Calculated properties

Crystal, Symmetry, Theory, Result
silver chromium fluoride (AgCrF₆), "P-1, triclinic", r2SCAN with spin–orbit coupling, "orbital moments (spins along [1 0.41 0.33], Ag) 0.049 μB; orbital moments (spins along [1 0.41 0.33], Cr) -0.033 μB; orbital moments (spins along [−0.26 −0.08 1], Ag) 0.075 μB; orbital moments (spins along [−0.26 −0.08 1], Cr) -0.021 μB"
gold niobium telluride (AuNb₂Te₄), "C2/m, monoclinic", r2SCAN+rVV10, "electrons per atom (filled shells, Au 5d) 9.7; band centre from the Fermi level (filled shells, Au 5d) -4.42 eV; electrons per atom (filled shells, Nb 4d) 4.4; band centre from the Fermi level (filled shells, Nb 4d) -2.24 eV; electrons per atom (filled shells, Te 5s) 1.8; band centre from the Fermi level (filled shells, Te 5s) -11.72 eV"
lanthanum bismuth sulfide (La₃BiS₆), "R-3, rhombohedral", r2SCAN with spin–orbit coupling, valence spin splitting 0.00 meV; valence spin splitting coefficient α 0.00 eV Å; conduction spin splitting 0.00 meV; conduction spin splitting coefficient α 0.00 eV Å
Ca5CoO6, C2/m, r2SCAN+U, "electrons per atom (filled shells, Co 3d) 7.2; band centre from the valence band top (filled shells, Co 3d) -2.74 eV; electrons per atom (filled shells, O 2p) 5.4; band centre from the valence band top (filled shells, O 2p) -1.55 eV"
intermetallic Ba₂Pd₃AuIn₄, "P-4m2, tetragonal", r2SCAN meta-GGA, permittivity at 633 nm (ε1) -14; permittivity at 633 nm (ε2) 14
KAgClF, P63mc, r2SCAN meta-GGA, r2SCAN gap without the coupling 2.46 eV
intermetallic Mg₇Cu, "P-6m2, hexagonal", r2SCAN meta-GGA, interband ε2 (3 eV) 3.4; interband ε2 (5 eV) 0.88
Ru₅V₂SiB₂, "P4/mbm, tetragonal", r2SCAN meta-GGA, field gradient Vzz (B) -0.14 ×10²¹ V/m²; field gradient's asymmetry (B) 0.95; quadrupole coupling size (B) 0.142 MHz; highest NQR line (B) 0.081 MHz
Nb2Ru5CuB2, P4/mbm, r2SCAN meta-GGA, quadrupole coupling size (Cu) 0.845 MHz; highest NQR line (Cu) 0.422 MHz; field gradient Vzz (B) 0.28 ×10²¹ V/m²; field gradient's asymmetry (B) 0.39; quadrupole coupling size (B) 0.279 MHz; highest NQR line (B) 0.143 MHz
palladium boride (Pd₄B), "I4₁/amd, tetragonal", r2SCAN meta-GGA, "electrons per atom (filled shells, Pd 4d) 9.2; band centre from the Fermi level (filled shells, Pd 4d) -2.84 eV; electrons per atom (filled shells, B 2p) 2.2; band centre from the Fermi level (filled shells, B 2p) -4.96 eV"
intermetallic SrIn₂Al₂, "I4/mmm, tetragonal", r2SCAN meta-GGA, interband ε2 (0.5 eV) 33; interband ε2 (0.75 eV) 22; interband ε2 (1 eV) 18; interband ε2 (1.25 eV) 22; interband ε2 (1.5 eV) 31; interband ε2 (2 eV) 29
intermetallic La₂GaSn, "Amm2, orthorhombic", r2SCAN meta-GGA, log moment slope with log volume 0.07; hydrostatic bulk modulus 57.1 GPa
intermetallic V₉Mn₄Ru₁₁, "Cmmm, orthorhombic", r2SCAN meta-GGA, energy of formation -0.33 eV/atom
USb2O6, C2/m, r2SCAN+rVV10, shear modulus 39.0 GPa; Young's modulus 92.5 GPa; Poisson ratio 0.18; density 7.26 g/cm³; hydrostatic bulk modulus 41.8 GPa; universal anisotropy index 2.5
bismuth copper iridium oxide (Bi₂CuIrO₈), "Cmmm, orthorhombic", r2SCAN+U, states at the Fermi level per eV per atom of its element (Bi 6s) 0.11; states at the Fermi level per eV per atom of its element (Bi 6p) 0.017; states at the Fermi level per eV per atom of its element (Cu 3d) 0.15; states at the Fermi level per eV per atom of its element (Ir 5d) 0.52; states at the Fermi level per eV per atom of its element (O 2p) 0.13
intermetallic Ti₂Ta₂Zn, "Fmmm, orthorhombic", r2SCAN meta-GGA, interband ε2 (3 eV) 14; interband ε2 (5 eV) 10
calcium rhodium fluoride (CaRhF₆), "P312, trigonal", r2SCAN meta-GGA, largest spin moment within a sphere 0.58 μB
manganese rhodium titanium selenide (MnRhTiSe₄), "Cm, monoclinic", r2SCAN meta-GGA, net moment 0.58 μB/atom
Ca3SbP, Pmma, r2SCAN+rVV10, volume 29.3 Å³/atom
K2NbBr2Cl4, C2/m, r2SCAN+rVV10, Curie Weiss temperature 2.7 K
Ni2AlSi, P4/mmm, r2SCAN meta-GGA, interband ε2 (3 eV) 11; interband ε2 (5 eV) 7.2
intermetallic SrAg₂Ga, "Pnma, orthorhombic", r2SCAN meta-GGA, reflectance (450 nm) 65 %; reflectance (550 nm) 62 %; reflectance (633 nm) 61 %; reflectance (650 nm) 61 %
lithium barium strontium arsenide (Li₄Ba₂SrAs₄), "Immm, orthorhombic", r2SCAN meta-GGA, mean electron mass 0.47 m_e
Ta3S4, C2/m, r2SCAN meta-GGA, calculated band gap with spin-orbit coupling 0.00 eV